DFT results

r²SCAN+rVV10 gives Br8Cs2Hg3 [C2/m, #12] an electron effective mass m_n* (density of states) of 0.61 m_e, a CB effective density of states at 300 K of 1.2e+19 per cm³, an E_CB2 − E_CB1 of 0.60 eV, an effective hole mass of 3.0 m_e, a hole DOS mass m_dh of 6.8 m_e and an effective density of states in the valence band at 300 K of 4.4e+20 per cm³.
r²SCAN gives Ca2Li3O6Os [C2/m, #12] an electron effective mass m_n* (density of states) of 14 m_e, a CB effective density of states at 300 K of 1.3e+21 per cm³, a separation between the lowest conduction band and the next one of the same spin of 0.00 eV, an effective hole mass of 14 m_e, a hole DOS mass m_dh of 13 m_e and an effective density of states in the valence band at 300 K of 1.1e+21 per cm³.
r²SCAN+rVV10 gives BrTe2 [Pnma, #62] an electron effective mass m_n* (density of states) of 0.74 m_e, a CB effective density of states at 300 K of 1.6e+19 per cm³, an E_CB2 − E_CB1 of 0.00 eV, an effective hole mass of 0.41 m_e, a hole DOS mass m_dh of 1.4 m_e and an effective density of states in the valence band at 300 K of 4.3e+19 per cm³.
r²SCAN+rVV10 predicts that Rb2Y2PaTe6 [C2/m] has an electron effective mass m_n* (density of states) of 4.2 m_e, a CB effective density of states at 300 K of 2.2e+20 per cm³, a separation between the lowest conduction band and the next one of the same spin of 0.00 eV, an energy of the opposite-spin conduction band minimum above the CBM of 0.10 eV, a hole DOS mass m_dh of 16 m_e and an effective density of states in the valence band at 300 K of 1.5e+21 per cm³.
r²SCAN+U gives NbO12Rb4U3 [Im-3m, #229] an electron effective mass m_n* (density of states) of 11 m_e, a CB effective density of states at 300 K of 8.6e+20 per cm³, a separation between the lowest conduction band and the next one of the same spin of 0.00 eV, a hole DOS mass m_dh of 46 m_e, an effective density of states in the valence band at 300 K of 7.9e+21 per cm³ and a splitting between the top valence band and the next same-spin band of 0.00 eV.
r²SCAN predicts that CdScO(AsO4) [C2/c] has an electron effective mass m_n* (density of states) of 0.43 m_e, a CB effective density of states at 300 K of 7e+18 per cm³, an E_CB2 − E_CB1 of 1.86 eV, an effective hole mass of 3.2 m_e, a hole DOS mass m_dh of 4.6 m_e and an effective density of states in the valence band at 300 K of 2.4e+20 per cm³.
r²SCAN+rVV10 gives BaDy2Se4 [Pnma, #62] an electron effective mass m_n* (density of states) of 0.54 m_e, a CB effective density of states at 300 K of 9.9e+18 per cm³, an E_CB2 − E_CB1 of 0.25 eV, an effective hole mass of 0.73 m_e, a hole DOS mass m_dh of 1.1 m_e and an effective density of states in the valence band at 300 K of 3e+19 per cm³.
r²SCAN+rVV10 gives BaCaSe2 [P63/mmc] an electron effective mass m_n* (density of states) of 1.3 m_e, a CB effective density of states at 300 K of 3.7e+19 per cm³, an E_CB2 − E_CB1 of 0.62 eV, an effective hole mass of 0.50 m_e, a hole DOS mass m_dh of 0.65 m_e and an effective density of states in the valence band at 300 K of 1.3e+19 per cm³.